DFT results

Compound & Symmetry & System & Method & Remark & Work function Φ [eV] \\
\hline
BaYIn$_{2}$(110) slab & P4/mmm, tetragonal & d$_{slab}$ = 13.8 Å & hybrid DFT (HSE06) & - & 3.1 \\
FeCo3Pd3 & Imm2 & (010) surface, 7.1 Å film & DFT (PBEsol) & - & 4.8 \\
FeCoSi & Pnma & (010) surface, 7.4 Å film & DFT (PBEsol) & - & 5.0 \\
Mg$_{4}$ZnSn$_{3}$(110) slab & P4/mmm, tetragonal & d$_{slab}$ = 6.8 Å & HISS & - & 4.0 \\
FePdNi$_{4}$(100) slab & C2/m, monoclinic & d$_{slab}$ = 15.1 Å & hybrid DFT (HSE06) & - & 4.2 \\
Sc$_{5}$Bi(100) slab & Cmmm, orthorhombic & d$_{slab}$ = 8.9 Å & DFT (r2SCAN) & - & 3.1 \\
RuRh3 & I4/mmm & (100) surface, 7.5 Å film & r2SCAN+rVV10 & - & 5.2 \\
TaNi$_{6}$Cu$_{5}$(001) slab & P2/m, monoclinic & d$_{slab}$ = 12.2 Å & DFT (r2SCAN) & - & 4.8 \\
V$_{4}$W$_{5}$(010) slab & C2/m, monoclinic & d$_{slab}$ = 6.5 Å & HSE03 & - & 4.9 \\
ZrInSn2 & P4/mmm & (110) surface, 10.9 Å film & DFT (PBEsol) & - & 4.2 \\
Ti$_{4}$CrAlN$_{2}$(11-20) slab & P-6m2, hexagonal & d$_{slab}$ = 4.4 Å & DFT (LDA) & - & 3.3 \\
MnPt$_{6}$Ni$_{5}$(001) slab & P2/m, monoclinic & d$_{slab}$ = 12.9 Å & DFT (r2SCAN) & doubtful & 5.0 \\
CoNi$_{3}$(110) slab & P4/mmm, tetragonal & d$_{slab}$ = 5.2 Å & optPBE-vdW & - & 5.1 \\
Cu8Se & I4/mmm & (100) surface, 11.7 Å film & hybrid DFT (HSE06) & doubtful: the cells may differ in a second way, such as a distortion that only some of them made, so their differences needn't come from the stated change & 5.0 \\
Rb$_{2}$NaP(10-10) slab & P6$_{3}$/mmc, hexagonal & d$_{slab}$ = 18.2 Å & DFT (PBEsol) & - & 2.2 \\
Y$_{2}$TeS(11-20) slab & P6$_{3}$/mmc, hexagonal & d$_{slab}$ = 8.0 Å & DFT (r2SCAN) & - & 3.0 \\
BaRu$_{2}$Ge$_{2}$(010) slab & Fddd, orthorhombic & d$_{slab}$ = 15.7 Å & GAM & - & 3.7 \\
Au$_{5}$Cu & - & (100) surface slab, thickness ≈ 10 Å, Zn substituted for the outermost Au & WC & - & 3.3 \\
Hf2IrPd & C2/m & (001) surface, 19.9 Å film & BEEF-vdW & - & 4.5 \\
PtFeO$_{2}$(11-20) slab & R-3m, rhombohedral & d$_{slab}$ = 8.3 Å & r2SCAN+rVV10 & - & 4.6 \\
TaPd$_{2}$Zn & - & (110) surface slab, thickness ≈ 8 Å, Rh substituted for the outermost Pd & hybrid DFT (HSE06) & - & 4.6 \\
Ta$_{5}$Nb$_{2}$ & - & (101) surface slab, ~10 Å slab cut parallel to the {710} planes of the cubic parent structure & hybrid DFT (HSE06) & - & 3.7 \\
Ti$_{2}$RuAl$_{3}$(10-10) slab & P6$_{3}$/mmc, hexagonal & d$_{slab}$ = 13.2 Å & vdW-DF3-opt2 & - & 4.1 \\
La$_{2}$Rh$_{2}$In$_{3}$(100) slab & C2/m, monoclinic & d$_{slab}$ = 4.7 Å & DFT (r2SCAN) & - & 2.6 \\